DFT results

The point defect N(O) in m-hafnium oxide (O sublattice position coordinated by 3 Hf atoms, mean separation 2.08 Å, total spin magnetization 1 μB (charge state 0), 0 μB (charge state -1), metastable state of the -1 defect) was studied in HISS (remark: one charge is never the lowest (negative U); such values missed their lab check), where its PL FWHM (0 K, electron capture, initial charge 0) equals 0.54 eV.